gas-phase abstraction Ru(dmbd)(CO)3 + NH2 → Ru(CH3C(CH2)C(CH2)CH2)(CO)3 + NH3, dmbd: 2,3-dimethylbutadiene
functional: transition-state theory with Eckart tunneling on PBE0-D3(BJ)//ωB97X-D3(BJ)
remark: not checked against measurements
log10 k at 100 °C (high-pressure limit, k in cm³ molecule⁻¹ s⁻¹): -14.7
log10 k at 200 °C (high-pressure limit, k in cm³ molecule⁻¹ s⁻¹): -14.5
log10 k at 300 °C (high-pressure limit, k in cm³ molecule⁻¹ s⁻¹): -14.3
log10 k at 400 °C (high-pressure limit, k in cm³ molecule⁻¹ s⁻¹): -14.1

phosphosilicate glass (PSG) with P:Si = 1:8 (Si₃₂P₄O₇₄ model), one CH4 molecule
functional: rev-vdW-DF2 on r2SCAN+rVV10 geometries
remark: not checked against measurements; the glass is a bond-switching model
energy of solution at the energetically preferred site (w.r.t. the free gas, negative means bound, median of 5 model cells): -0.27 eV